GGA-PBEsol run on elemental silicon, vanadium interstitial defect, in the lowest-energy configuration along its migration path (remark: the same calculation in r2SCAN missed its lab check) finished: relaxation volume for q = +2, E_F at the VBM = 5.2 Å3, V_rel (q = +2, E_F = CBM) = -0.9 Å3
GGA-PBEsol run on α-cristobalite SiO2(101) with 4.9 single silanols per nm², band of the bend of OH bonded to Si (mixed with the motion of the slab's own bonds; Si-O stretch of OH bonded to Si; the higher in wavenumber of 2 such; 5 modes per cell) at the reacting site before the step O-H* + MoOCl4 → O-MoOCl3* + HCl, 1.6 nm² cell (remark: such values missed their lab check in r2SCAN+rVV10) finished: intensity-weighted mean harmonic frequency = 977 cm-1
r²SCAN run on palladium monosilicide (Pnma, No. 62), native Si interstitial (remark: not checked against measurements; its lowest form is Si on Pd's site plus Pd interstitial; a lower path may exist) finished: activation volume for migration along the a axis = 1.0 Å3, harmonic transition state theory (hTST) attempt frequency for jumps along a = 35 THz, imaginary mode frequency at the transition state (absolute value), hop along a = 1.4 THz
harmonic transition-state theory on RPBE//rev-vdW-DF2 run on reaction RuO(PhEt)* → Ru(PhEt)* + O* on Ru(0001), PhEt: ethylbenzene finished: log10 of the forward rate constant in s⁻¹ at 200 °C = 10.9, log10 of the forward rate constant in s⁻¹ at 300 °C = 11.2, log10 of the forward rate constant in s⁻¹ at 400 °C = 11.5, log10 of the site-normalized backward rate constant in s⁻¹ at unit coverages, 300 °C = 6.5